First-principles data

the complex of Pt(CH3)Cl(CO)2 with Ga(CH3)2Cl formed when PtCl2(CO)2 and Ga(CH3)3 exchange ligands in the gas phase (singlet state) was studied in ωB97M-V//ωB97X-D3(BJ) (remark: not checked against measurements), where its ΔH_298 with respect to the isolated reactants equals -149.5 kJ/mol. Within r2SCAN-D4//ωB97X-D3(BJ), the encounter complex of RhH(CO)3 and CH3CH2I en route to the oxidative-addition product RhH(C2H5)I(CO)3 in the gas phase (singlet state) (remark: not checked against measurements) is found to have a ΔH_298 with respect to the isolated reactants of -41.8 kJ/mol. Within PBE0-D3(BJ)//ωB97X-D3(BJ), the gas-phase adduct of RhCl3 with CH3SH preceding protonolysis to Rh(CH3S)Cl2 and HCl (singlet state) (remark: not checked against measurements; a ground state's spin is unsure) is found to have a ΔH_298 with respect to the isolated reactants of -153.0 kJ/mol. the product complex of the gas-phase ligand exchange Al(CH3)2Cl + SnCl4 → Al(CH3)Cl2 + Sn(CH3)Cl3 (singlet) was studied in ωB97M-V//ωB97X-D3(BJ) (remark: not checked against measurements), where its ΔH_298 with respect to the isolated reactants equals -149.9 kJ/mol. the product complex of the gas-phase ligand exchange Ni(CH2CHCH2)Cp + GeH4 → NiHCp + GeH3CH2CHCH2 (singlet state) was studied in PW6B95-D3(BJ)//ωB97X-D3(BJ) (remark: not checked against measurements), where its ΔH_298 with respect to the isolated reactants equals 8.6 kJ/mol. the reactant complex of the gas-phase ligand exchange SiHCl(CH3)2 + BH3 → SiH2ClCH3 + BH2CH3 (singlet) was studied in PW6B95-D3(BJ)//ωB97X-D3(BJ) (remark: not checked against measurements), where its ΔH_298 with respect to the isolated reactants equals -70.7 kJ/mol. the reactant complex of the gas-phase oxidative addition NbCp(CO)3 + CH3OH → NbH(CH3O)Cp(CO)3 (singlet state) was studied in ωB97M-V//ωB97X-D3(BJ) (remark: not checked against measurements), where its ΔH_298 with respect to the isolated reactants equals -93.0 kJ/mol. the reactant complex of the gas-phase abstraction Sn(N(CH3)2)4 + OH → Sn(CH3NCH2)(N(CH3)2)3 + H2O (doublet) was studied in ωB97M-V//ωB97X-D3(BJ) (remark: not checked against measurements), where its ΔH_298 with respect to the isolated reactants equals -170.5 kJ/mol. Within r2SCAN-D4//ωB97X-D3(BJ), the reactant complex of the gas-phase reaction Ru(C2H5)Cp(CO)2 + Si(OH)(OSiH3)3 → Ru(C2H5)(OH)(CO)2 + Si(OSiH3)3(cyclo[CHCHCHCHCH]) (singlet; second reactant: a molecular model of a lone silanol; surface modeled: silica) (remark: not checked against measurements) is found to have a ΔH_298 with respect to the isolated reactants of -33.7 kJ/mol. Within PBE0-D3(BJ)//ωB97X-D3(BJ), the reactant complex of the gas-phase reaction MoO2(acac)2 + SiH(NH2)3 → MoH(O)2(acac) + Si(NH2)3(OC(CH3)(CHC(O)(CH3))) (singlet; second reactant: a molecular model of a hydride on nitride; surface modeled: silicon nitride; acac: acetylacetonate) (remark: not checked against measurements) is found to have a ΔH_298 with respect to the isolated reactants of -32.5 kJ/mol. Within r2SCAN-D4//ωB97X-D3(BJ), the reactant complex of the gas-phase abstraction Rh(C2H4)2(acac) + Cl → Rh(CH3C(O)CHC(CH2)O)(C2H4)2 + HCl (doublet; acac: acetylacetonate) (remark: not checked against measurements) is found to have a ΔH_298 with respect to the isolated reactants of -193.5 kJ/mol. the reactant complex of the gas-phase protolysis MoOCl4 + PH3 → MoO(PH2)Cl3 + HCl (singlet) was studied in PW6B95-D3(BJ)//ωB97X-D3(BJ) (remark: not checked against measurements), where its ΔH_298 with respect to the isolated reactants equals -37.9 kJ/mol.